Formula & Symmetry & Method & Result \\
\hline
Hf$_3$Si & I4/mmm, tetragonal & r2SCAN & mean Bader basin volume (Hf) 18.1 Å³; mean Bader basin volume (Si) 24.1 Å³ \\
Mg$_2$Pd$_3$Pt$_4$ & C2/m, monoclinic & r2SCAN & mean Bader charge (Mg) 1.64 e; mean Bader charge (Pd) -0.25 e; mean Bader charge (Pt) -0.63 e \\